DFT results

With r²SCAN+D3(BJ), we obtain for SrN (C2/m) a density of states N(E) averaged over approximately E_F ± 0.2 eV of 0.500 states/eV per atom.
Calculations on the (110) surface of Li2MgIn (Fm-3m) (11.7 Å film) with rMS-RPBEl (remark: doubtful) yield a density of states N(E) averaged over approximately E_F ± 0.2 eV of 0.354 states/eV per atom.
With HSE, we obtain for the (001) facet of orthorhombic titanium germanide TiGe (Cmcm) (9.2 Å thick film) a density of states N(E) averaged over approximately E_F ± 0.2 eV of 0.197 states/eV per atom.
With r²SCAN, we obtain for a (001) film of TiPdP (about 11 Å thick (on the ordered crystal's own axes), with Zr for the outermost Ti) a density of states N(E) averaged over approximately E_F ± 0.2 eV of 0.684 states/eV per atom.